Calculated properties

We ran r²SCAN on hexagonal Tc₃Re (#194) and found that its net spin moment is 0.00 μB per atom. We ran r²SCAN on diaspore (AlO₂H) (#62) and found that its net spin moment is 0.00 μB per atom. We ran r²SCAN on orthorhombic Al₂PbO₄ (#40) and found that its net spin moment is 0.00 μB per atom. We ran r2SCAN+U on Ca2FeRhO6 (P21/c) and found that its net spin moment is 0.00 μB per atom. When Sc3Ti5N8 (R-3m) is calculated with r²SCAN, the net spin moment is 0.00 μB per atom. We ran r²SCAN on monoclinic Pt₂MnSe₆ (#12) and found that its net spin moment is 0.00 μB per atom. When full-Heusler InZrNi₂ is calculated with PBEsol, the net spin moment is 0.00 μB per atom. We ran r2SCAN+rVV10 on cubic NaPF₆ (#225) and found that its net spin moment is 0.00 μB per atom. We ran r²SCAN on monoclinic FeAgF₅ (#15) and found that its net spin moment is 0.00 μB per atom. When tetragonal Cu₄KS₃ (#123) is calculated with r²SCAN, the net spin moment is 0.00 μB per atom. In experiments on FeLuO3 (orthoferrite, Pnma), the saturation moment per atom is 0.0108 μB (in a saturating field, weak ferromagnetic moment of canted antiferromagnet). When h-FeLuO₃ (#185) is calculated with r²SCAN, the net spin moment is 0.00 μB per atom. We ran r²SCAN on Hf2NbIn (Fm-3m) and found that its net spin moment is 0.00 μB per atom. When MnFe4Al3 (P4/mmm) is calculated with r²SCAN (remark: the magnetic order is undecided), the net spin moment is 0.48 μB per atom. When Sm2Ir3Ge5 (Ibam) is calculated with r²SCAN (remark: 4f moments left out), the net spin moment is 0.00 μB per atom. When PrNiO3 (R-3c) is calculated with r²SCAN (remark: 4f moments left out), the net spin moment is 0.20 μB per atom. When tetragonal Zn₂CdMgTe₄ (#82) is calculated with r²SCAN, the net spin moment is 0.00 μB per atom.